Compound; Space group; Case; Theory; Remark; Result
Sc2GaN3; Cmcm; -; PET-OMat-S (machine-learned potential); -; formation enthalpy -1.3 eV atom⁻¹
KNa2Au3Sb2; R-3m; -; DFT (PBEsol); -; cell volume per atom 26 Å^3/atom
GaBP₂; P4̄m2, No. 115; -; WC; -; cell volume per atom 16 Å^3/atom
LaHfP₂; R3̄m, No. 166; -; DFT (PBEsol); -; Debye temperature from elastic constants 354.4 K
Li₂HfI₆; P3̄1m, No. 162; -; PET-OMAD-S+D3(BJ) (machine-learned potential); -; formation enthalpy -1.4 eV atom⁻¹
Ga₃AlN₄; I4̄2m, No. 121; +2.4% biaxial strain parallel to (001); DFT (PBEsol); without LO-TO splitting; highest optical phonon frequency at Γ 679 1/cm
Al₂PSb; Pmc2₁, No. 26; P = 4 GPa; DD-RSH-CAM; -; theoretical band gap Eg 1.4 eV
FeRu₃Al₈; Immm, No. 71; -; DFT (r2SCAN); -; formation enthalpy -0.6 eV atom⁻¹
ω-Nb; P6/mmm, No. 191; -; hybrid DFT (HSE06); without LO-TO splitting; highest optical phonon frequency at Γ 203 1/cm
Ba2Cu3Ga; Pmm2; -; DFT (PBEsol); without LO-TO splitting; highest optical phonon frequency at Γ 184 1/cm
Au2ZnSiS4; I-4; -; MACE-MPA-0 (machine-learned potential); -; lowest ω_opt(Γ) (< 0 if imaginary) -29.49 1/cm
L12 Mn₃Pt; -; uniaxial [110] strain of -1.2%; PET-OMat-S (machine-learned potential); -; lowest ω_opt(Γ) (< 0 if imaginary) 131.8 1/cm